We ran PBE0-D3(BJ) on the gas-phase reaction V(NtBu)Br3 → V(NtBu)Br2 + Br and found that its V-Br distance to the leaving ligand in the reactant is 2.299 Å, its total Wiberg-Mayer bond order to the leaving ligand is 0.95, its relaxed force constant of the bond that breaks is 211 N/m, its Bader charge on the leaving ligand in the reactant is -0.48 e and its electronic dissociation energy to unrelaxed fragments is 315 kJ/mol.